ZrC in Fm-3m, no. 225, tungsten-on-zirconium substitution (WZr)
functional: DFT-r2SCAN
Bader charge on W: 1.80 e
μ(W): 0 Bohr magnetons
trace of the relaxation volume tensor: -7.4 Å3
nearest W–C separation: 2.24 Å

β-phase Si<sub>3</sub>N<sub>4</sub> (10-10) surface functionalized with NH<sub>2</sub> at 4.5 groups/nm² and NH at 4.5 groups/nm², etch step (*N)SiF3 + HF(g) + H2O(g) → *NH + H2O(g) + SiF4(g) (HF breaking the last Si-N back bond, with H2O as the proton's relay; once the site has reacted with 2 HF; the site also has a dative bond to *NH2), computational cell spanning 1.32 nm² in the surface plane
functional: HSE06-D3(BJ)//r²SCAN+rVV10
calculated electronic band gap of the thin slab prior to the step, with surface states included: 4.70 eV
position of the slab's highest filled level prior to reaction, with the vacuum level set to zero: -5.64 eV
slab LUMO energy vs. vacuum before the reaction step: -0.94 eV
calculated electronic gap of the thin product slab (surface states included, no gas-phase products present): 4.58 eV
vacuum-aligned highest occupied level of the product slab, free of gaseous products: -5.45 eV
lowest unoccupied orbital energy ε<sub>LUMO</sub> of the slab relative to E<sub>vac</sub> (post-step, any volatile product removed): -0.87 eV

HfB<sub>2</sub> in P6/mmm, no. 191, bismuth diffusion by exchange with a vacancy, substitutional on the Hf site, paired with V_Hf
functional: DFT-r2SCAN
net atomic charge of Bi from Bader analysis, lowest-energy state: 0.94 e
Bi magnetic moment in the lowest-energy configuration: 0 Bohr magnetons
defect-induced volume change upon relaxation, lowest-energy state: 6.2 Å3
shortest Bi-B distance in the lowest-energy state: 2.45 Å
shortest Bi-Hf distance in the lowest-energy state: 3.00 Å

RuAl(110) (clean surface), surface Ru atom (bonded to 6 Al and 4 Ru, and to C and Co of the adsorbate; level with the adsorbate-free surface's top heavy atom) beside intact adsorbed dicobalt hexacarbonyl tert-butylacetylene, surface concentration Γ = 1.00 nm⁻²
functional: r²SCAN on r²SCAN+rVV10 geometries
remark: partly dissociated, with a bond stretched by over 18%; at best metastable, as a reacted form is lower
Bader effective charge of ruthenium in the ground state: -1.53 e
net Bader charge of the core-ionized ruthenium atom, core-hole charge included: -1.45 e

bixbyite In<sub>2</sub>O<sub>3</sub>, carbon–fluorine defect pair (CO–FO), charge +1, C1 symmetry, local vibrational mode: the 3rd highest of 3, mostly of atoms other than the defect's C and F, in a phonon gap
functional: RPBE at r²SCAN's lattice
remark: its lab check passed, but had no case like this; may lie within the host's longitudinal optical band
ν<sub>harm</sub>: 265 1/cm

Ti<sub>5</sub>Si<sub>3</sub> in P6<sub>3</sub>/mcm, no. 193, decohesion between adjacent (0001) planes, Mn5Si3-type structure, cut between atomic planes 1.28 Å apart, with Ti outermost on one side and Ti and Si on the other
functional: DFT-r2SCAN
remark: r2SCAN probably overstates the clean faces' magnetism
max. atomic magnetic moment (rigid opening displacement δ = 0.45 Å): 0.37 Bohr magnetons
max. atomic magnetic moment (rigid opening displacement δ = 0.6 Å): 0.42 Bohr magnetons
max. atomic magnetic moment (rigid opening displacement δ = 0.65 Å): 0.44 Bohr magnetons
max. atomic magnetic moment (rigid opening displacement δ = 0.8 Å): 0.50 Bohr magnetons
max. atomic magnetic moment (rigid opening displacement δ = 1.05 Å): 0.77 Bohr magnetons
max. atomic magnetic moment (rigid opening displacement δ = 1.4 Å): 0.97 Bohr magnetons

Ru in Fm-3m, no. 225, fully relaxed (110)[1-10] shear deformation
functional: DFT-PBEsol
remark: the same calculation in r2SCAN missed its lab check; in r2SCAN an instability sets in before the peak
theoretical strength in shear τ<sub>th</sub> (first local maximum of the Cauchy stress): 29.9 GPa

non-crystalline Ga-Zn oxide of metal composition Ga:Zn = 1:1, O atom (bonded to 2 Ga and 2 Zn; 2.48 Å from the defect) at an O vacancy (charge 0; the missing O was bonded to 1 Ga and 2 Zn; nearest metals Ga at 1.5 Å, Zn at 1.8 Å, Zn at 2.1 Å, Ga at 2.8 Å and Ga at 3.3 Å)
functional: DFT-r2SCAN
remark: not checked against measurements; a learned potential made the glass; with the core hole its sign may differ
initial-state O 1s core-level binding energy shift relative to the O average in the defect-free film: -0.07 eV
initial-state O 1s core-level binding energy shift relative to the same atom in the defect-free structure: 0.30 eV

perovskite cell of 8 SrTiO<sub>3</sub> units with co-substitution of 2 Sr by Ba and 2 Ti by Hf, single SQS, fully relaxed, space group Cc, pseudocubic a ≤ b ≤ c
functional: r²SCAN+rVV10
remark: this method missed its lab check; the cell is polar, so this may be a frozen ferroelectric's response; omits the quantum motion that keeps real SrTiO3 non-polar
frequency of the a-polarised soft phonon: 162 1/cm
b-axis soft-mode frequency: 162 1/cm
soft-mode frequency along the c axis: 88 1/cm
soft-mode share of the a-axis lattice permittivity: 0.18
relative contribution of the soft mode to the lattice dielectric constant along b: 0.18
relative contribution of the soft mode to the lattice dielectric constant along c: 0.11

amorphous In-Zn oxide (In:Zn = 1:1), O atom (neighbours Zn at 1.93 Å (which has 4 O), Zn at 2.04 Å (4 O), In at 2.21 Å (5 O), In at 2.47 Å (6 O); 2.46 Å from the defect) at an O vacancy (charge 0; the missing O was bonded to 2 In and 2 Zn; nearest metals Zn at 1.7 Å, In at 1.8 Å, In at 2.1 Å, Zn at 2.3 Å and Zn at 3.0 Å)
functional: r²SCAN ΔSCF
remark: not checked against measurements; a learned potential made the glass
XPS chemical shift ΔE<sub>b</sub> of the O 1s level relative to its mean in the defect-free film: 0.13 eV

hydroxylated α-Al<sub>2</sub>O<sub>3</sub>(0001) (15.3 bridging OH/nm²), band of the antisymmetric Hf-O stretch of O bonded to two Al and Hf (mixed with the bend of OH bonded to two Al; skeletal bend at Al bonded to six O; the lower in wavenumber of 2 such; one mode per cell) at the reacting site after the step O-H* + (O)2HfCl2* → (O)3HfCl* + HCl (earlier: HfCl4 binds at O-H and loses Cl as HCl, then the grafted group loses Cl as HCl to another O-H), cell covering 1.4 square nanometres
functional: rev-vdW-DF2
remark: not checked against measurements; the product may have lower forms; less sure, as it couples to atoms that were held
IR intensity per cell with the field normal to the surface: 0.0 km/mol

O diffusion along the coincidence-site-lattice interface between Mo(110) and Ru(0001), 15:16 surface cells in registry, relative rotation 24.7°, ruthenium strained by 3% and 0.9%
functional: RPBE
remark: the same calculation in r2SCAN missed its lab check; an idealized interface
Arrhenius activation energy for diffusion along [-111], including any point-defect formation term: 0.79 eV
Arrhenius activation energy for diffusion along [1-12], including any point-defect formation term: 0.79 eV

LiNbO3-type TaLiO<sub>3</sub>, rhenium-on-tantalum substitution (ReTa)
functional: r²SCAN with HSE06 band edges
remark: a charge may not be stable; a further charge may be stable
lowest stable charge state q: -4 e

HfF<sub>4</sub> (100) with one HfF<sub>4</sub> unit added, reaction HfBr3* + F* + HBr(g) → HfBr4* + HF(g) at the added Hf atom (originally bonded to 6 F), simulation cell with a 1.52 nm² cross-section parallel to the surface
functional: r²SCAN+rVV10
remark: not checked against measurements; a state may be metastable
reaction energy of the ligand uptake step: 0.58 eV

free-standing (001) slab of antipolar orthorhombic (Pbca) Hf<sub>0.5</sub>Zr<sub>0.5</sub>O<sub>2</sub> with 6 cation layers, orientation given in the axes of a 10.0 × 5.2 × 5.1 Å cell, Hf planes alternating with Zr planes, 2 HF per surface, in-plane cell area 53 Å²
functional: r²SCAN+rVV10
remark: not checked against measurements
effective coordination number (ECoN) of cation layer 1, counted from the surface (average of the two surfaces): 5.6
effective coordination number (ECoN) of cation layer 2, counted from the surface (average of the two surfaces): 6.8
effective coordination number (ECoN) of cation layer 3, counted from the surface (average of the two surfaces): 6.8

gaseous MgEtCl, name: chloro(ethyl)magnesium
functional: binary-encounter-Bethe (BEB) theory on G0W0 levels//ωB97X-D3(BJ)
remark: not checked against measurements
total electron impact ionisation cross-section at 70 eV: 12.7 Å²
total electron impact ionisation cross-section at 100 eV: 12.0 Å²
total electron impact ionisation cross-section at 200 eV: 9.09 Å²
total electron impact ionisation cross-section at 500 eV: 5.14 Å²
total electron impact ionisation cross-section at 1000 eV: 3.07 Å²

single N<sub>2</sub> molecule + free-standing monolayer h-BN with a 4-atom pore (an N and its three first neighbours missing) and 6 rim atoms each terminated by one H, physically adsorbed
functional: r²SCAN+rVV10
centre-of-mass height above the mid-plane of the sheet: 2.49 Å
lateral dist. from CoM to defect center: 1.95 Å
acute angle between the molecule's axis and the sheet's normal: 63 °
Bader charge of the molecule: -0.01 e
minimum distance between N of the molecule and H of the sheet: 2.68 Å
minimum distance between N of the molecule and B of the sheet: 3.32 Å

the reaction Rh(Me-amd)(CO)2* → Rh(CH3NC(CH3)NCH2)(CO)2* + H* on Rh(111) precovered with 10.2 O per nm², 1.57 nm² cell, Me-amd: N,N'-dimethylacetamidinate
functional: rev-vdW-DF2
remark: this method missed its lab check on clean surfaces' barriers
reaction barrier measured from the adsorbed reactant: 0.79 eV

0.5 ML O(3-fold hollow)/W(110)-(2×1), surface O atom (bonded to 3 W, and to Ti of the adsorbate; 0.3 Å above the adsorbate-free surface's top heavy atom; one of 2 alike) beside the adsorbed product of the step TiCl4 → TiCl3* + Cl*, surface concentration Γ = 0.88 nm⁻²
functional: RPBE ΔSCF on r²SCAN+rVV10 geometries
remark: its lab check passed, but had no case like this; the product may have lower forms
O 1s core-level binding energy (CLBE, Fermi-level reference, aligned to one measured peak): 531.16 eV

amorphous SiO<sub>2</sub> film with Mo(110) top and bottom electrodes and 1.8 × 10¹⁴ cm⁻² of extra oxygen, Si atom (bonded to 4 O at 1.57 to 1.67 Å; 3.0 Å from the defect's centre; 4.5 Å into the amorphous SiO2 from the electrode's outer plane) at Mg on Si's site (3.2 Å into the amorphous SiO2 from the electrode's outer plane) in a stack
functional: r²SCAN ΔSCF
remark: atoms' shifts narrowly missed their lab check; one small model of the interface; the stack has a lower, rebuilt form; includes a wider rearrangement of the stack; the shift's zero is unsure by a few tenths of an eV; the frozen core made Si's shifts 12% too large in test molecules
Si 2p XPS chemical shift from the mean binding energy 3–5.5 Å from the metal electrode in defect-free amorphous SiO<sub>2</sub>: -0.54 eV

the reaction Pt(CH3)3(Cp)* → Pt(cyclo[CCHCHCHCH])(CH3)3* + H* on Si-terminated PtSi(011) (axes b < a < c) precovered with 15.8 Si per nm², 1.58 nm² cell
functional: r²SCAN+rVV10//rev-vdW-DF2
remark: the same calculation in rev-vdW-DF2 missed its lab check on clean surfaces' barriers; the search may have missed a lower arrangement of the layer; the barrier may be far too high, as the top wasn't joined to the reactant; no saddle, as the path falls straight to the products
energy barrier of the proposed pathway from the adsorbed reactant: 0.76 eV
highest energy on the proposed pathway, relative to the vapour-phase reactant: 0.08 eV

Mg-doped GaAlAs<sub>2</sub> (P-4m2, 1.4×10²¹ cm⁻³, 12.5% of Al sites substituted), ordered alloy, neutral dopants in a periodic supercell, undoped r2SCAN lattice parameters, without SOC
functional: HSE06 on r²SCAN geometries
remark: not checked against measurements
number of free holes per dopant atom: 1
calculated E<sub>C</sub> − E<sub>V</sub> of the undoped host: 1.824 eV

Si(100)-(2×1) with 0.5 ML OH and 0.5 ML H (one of each on every dimer, OH all on one side of the row), band of the Si-O stretch of OH bonded to Si (mixed with the bend of OH bonded to Si; one mode per cell) at the reacting site after the step O-H* + HfCl4 → O-HfCl3* + HCl, cell covering 1.2 square nanometres
functional: DFT-PBEsol
remark: not checked against measurements; the product may have lower forms; rough, from few k-points
sum of the two in-plane components of the infrared intensity per cell: 120 km/mol

GaN(10-10) (clean surface), surface Ga atom (bonded to 3 N, and to O of the adsorbate; level with the adsorbate-free surface's top heavy atom; one of 2 alike) beside reacted HCOOH (split into CHO2 (on Ga) and H (on N)), surface concentration Γ = 1.01 nm⁻²
functional: r²SCAN ΔSCF on r²SCAN+rVV10 geometries
remark: its lab check passed, but had no case like this; other products may be lower
Ga 2p3/2 binding energy shift relative to the substrate peak: 0.25 eV
Ga 2p3/2 BE shift from the substrate line (initial-state part only): -0.04 eV
final-state (screening) contribution to the Ga 2p3/2 binding energy shift from the substrate line: 0.29 eV

C in Fd-3m, no. 227, aluminum–sulfur defect pair (AlC–SC), charge 0, spin 1/2, about Cs symmetry, nucleus: C with 4 C at 1.51 to 1.55 Å, 3.92 Å from the atom with the most spin, mean of 2 alike
functional: DFT-HSE06
¹³C isotropic hyperfine parameter a<sub>iso</sub>: 30.3 MHz
axial component b of the carbon-13 hyperfine tensor (A∥ = a + 2b): 1.88 MHz
atomic spin population (Voronoi partitioning): 0.021 electrons
l = 0 projected spin population in the atom's PAW sphere: 0.004 electrons
l = 1 component of the spin population in the atom's PAW sphere: 0.008 electrons

AlOs in Pm-3m, no. 221, freestanding nanowire (growth direction [100], diameter 0.59 nm), 6-atom Al<sub>3</sub>Os<sub>3</sub> repeat unit, axial transport at 300 K
functional: DFT-r2SCAN
remark: not checked against measurements; magnetic here, unlike the bulk, perhaps spuriously; its moments gain little, and may vanish with more k-points
Sharvin conductance: 3.62 G₀
ballistic conductance per unit area: 1.04 ×10¹⁵ S/m²
(G<sub>bal</sub>/A)/(G<sub>bal</sub>/A)_bulk: 0.827
conductivity ratio σ/σ<sub>bulk</sub> assuming equal, constant relaxation times: 0.563
percentage of ballistic conductance carried by majority-spin electrons: 30 %

tetragonal polymorph of HfO<sub>2</sub> (P42/nmc) with 6.25% of its cation sites taken by Y and 6.25% by Nb, in-plane lattice fixed to the polar phase's (001) plane at 0% biaxial strain, most stable orientation of this phase, one Hf<sub>28</sub>Y<sub>2</sub>Nb<sub>2</sub>O<sub>64</sub> special quasirandom structure
functional: HSE06 on r²SCAN+rVV10 geometries
remark: the same calculation in r2SCAN+rVV10 missed its lab check
relative energy (polar Pca2_1 film = 0): 48.2 meV per formula unit

reaction Mo((CH<sub>3</sub>)<sub>3</sub>CN)2(N(CH<sub>3</sub>)<sub>2</sub>)2* → Mo((CH<sub>3</sub>)<sub>3</sub>CN)2(CH<sub>3</sub>NCH<sub>2</sub>)(N(CH<sub>3</sub>)<sub>2</sub>)* + H* on Mo(321) precovered with 16.2 B per nm², 1.67 nm² of surface per periodic cell
functional: RPBE//rev-vdW-DF2
remark: the barrier may be far too high, as the path may not begin at the reactant's lowest pose; only an estimate, as no saddle converged; the clean surface's value is doubtful
TS energy shift, covered minus clean surface, gas-referenced: 0.69 eV

Pt in Fm-3m, no. 225, one argon atom captured by a single vacancy, 1 bar Ar, equilibrium vacancies, compound phases excluded
functional: RPBE on rescaled r²SCAN geometries
remark: not checked against measurements; run without spin, though r2SCAN would give the crystal moments
base-10 logarithm of the solid solubility of argon at 100 °C in atoms per matrix atom: -87.6
base-10 logarithm of the solid solubility of argon at 400 °C in atoms per matrix atom: -51.6
base-10 logarithm of the solid solubility of argon at 800 °C in atoms per matrix atom: -34.9

the reaction HCOOH* → HCO* + OH* on Ir(211) precovered with 1.6 acac per nm², 1.82 nm² cell, acac: acetylacetonate
functional: r²SCAN+rVV10//rev-vdW-DF2
remark: not checked against measurements; the layer rearranges into a lower form than its reference; the layer has a lower arrangement that the search missed; the search may have missed a lower arrangement of the layer
reaction energy at infinite separation of the adsorbed species: -1.01 eV

(101) face of α-cristobalite SiO<sub>2</sub> carrying 4.9 Si-CH<sub>3</sub> per nm², etch step (*O)3Si(CH3) + HF(g) + H2O(g) → (*O)2SiF(CH3) + *OH + H2O(g) (HF breaking the Si-O back bond, with H2O as the proton's relay), computational cell spanning 1.63 nm² in the surface plane
functional: r²SCAN+rVV10
remark: this method missed its lab check on barriers; a better way to the gas may need less
overall activation energy (maximum energy rise from any state to any later state, desorption included): 1.47 eV

GaSb, vanadium-on-gallium substitution
functional: DFT-HSE06
remark: this method missed its lab check
highest stable charge state: 0.00 e
lowest stable charge state q: -1 e